Compound  Space group  Method  Result
CuAuI2  Pm  r2SCAN+rVV10  hole DOS mass mdh 0.89 mₑ; effective density of states for holes at T = 300 K 2.1e+19 cm⁻³; energy offset between the first and second valence bands 0.86 eV
Co3InN  Pm-3m, #221  DFT (r2SCAN)  unscreened plasma energy of the conduction electrons 2.87 eV; first (lowest) plasmon energy 15.07 eV; solar absorptance of an opaque sample 52 %; fraction of daylight transmitted by a 10-nm-thick film 29 %; average interband dielectric loss factor ε″ over the 800–2500 nm band 19
Br3CoLi  Ama2, #40  r2SCAN+U+rVV10 shifted to the HSE06 gap  direct absorption onset at α = 1 μm⁻¹ 4.06 eV; theoretical absorption threshold measured from the band-gap energy 0.15 eV; direct absorption onset at α = 10 μm⁻¹ 4.36 eV; linear absorption coefficient (direct transitions, 589 nm) 0.00 per μm; maximum theoretical PV efficiency for a 0.5-micrometer-thick absorber (direct absorption only) 0.0 %
AuCa3Pt2  P4/mmm, #123  DFT (r2SCAN)  g(EF) 0.30 per eV per atom